DFT results

When Ag5MgLa6 (Immm, no. 71) is calculated with r2SCAN, the λ at the reflectance dip is 580 nm and the dip reflectance is 50 %.

We ran r2SCAN on NbZrSc2N4 (P2/m, no. 10) and found that its λ at the reflectance dip is 390 nm and its dip reflectance is 15 %.

When Pd2Ta (Immm, no. 71) is calculated with r2SCAN, the λ at the reflectance dip is 460 nm and the dip reflectance is 49 %.

We ran r2SCAN on Ca7Sb3N2 (Cmmm) and found that its λ at the reflectance dip is 720 nm and its dip reflectance is 21 %.

When Sn4ZnAg3Ba2 (P-4m2, no. 115) is calculated with r2SCAN, the λ at the reflectance dip is 610 nm and the dip reflectance is 41 %.

When Cu6Ba2As5 (I4/mmm, no. 139) is calculated with r2SCAN, the λ at the reflectance dip is 500 nm and the dip reflectance is 22 %.

We ran r2SCAN+rVV10 on In3BiTe2 (I4/mmm, no. 139) and found that its λ at the reflectance dip is 530 nm and its dip reflectance is 55 %.

We ran r2SCAN on SrLa3Zn4 (P4/mmm) and found that its λ at the reflectance dip is 620 nm and its dip reflectance is 58 %.

When Ni2Ge3 (Pnma) is calculated with r2SCAN, the λ at the reflectance dip is 500 nm and the dip reflectance is 55 %.

When BiLaCa2N (P4/mmm, no. 123) is calculated with r2SCAN+rVV10, the λ at the reflectance dip is 740 nm and the dip reflectance is 14 %.

When Cu2CoSc2 (I4/mmm, no. 139) is calculated with r2SCAN, the λ at the reflectance dip is 540 nm and the dip reflectance is 41 %.

When NbRhP (P-62m) is calculated with r2SCAN, the λ at the reflectance dip is 420 nm and the dip reflectance is 46 %.

When AgS (Cmcm, no. 63) is calculated with r2SCAN, the λ at the reflectance dip is 530 nm and the dip reflectance is 10 %.

We ran r2SCAN on CuP (Cmcm, no. 63) and found that its λ at the reflectance dip is 650 nm and its dip reflectance is 33 %.

We ran r2SCAN on CuPdNiSb (F-43m, no. 216) and found that its λ at the reflectance dip is 630 nm and its dip reflectance is 34 %.

When Ni4MgSi6 (I-42m, no. 121) is calculated with r2SCAN, the λ at the reflectance dip is 570 nm and the dip reflectance is 43 %.